First-principles data

According to optB88-vdW//rev-vdW-DF2, SiH<sub>3</sub>Cl* → SiH<sub>3</sub>* + Cl* on Si-terminated tetragonal WSi<sub>2</sub>(112) with 8.0 Cl/nm² preadsorbed (A = 1.24 nm²) (remark: the same calculation in rev-vdW-DF2 missed its lab check on clean surfaces' barriers; the layer has a lower arrangement that the search missed; the surface itself rearranges; may include a further rebuilding of the surface) has a transition-state energy relative to the gas-phase reactant of 1.86 eV and a ΔE<sub>a</sub>,app (covered − clean), with gas-phase reference states of 1.92 eV.

At the rev-vdW-DF2 level, CCHCH<sub>2</sub>CHCCHCHCO(ads) → CHCHCCHCH<sub>2</sub>CHC(ads) + CO(ads) on Pt(111) (remark: not checked against measurements) shows a ΔE of reaction with adsorbates at infinite separation of -0.61 eV.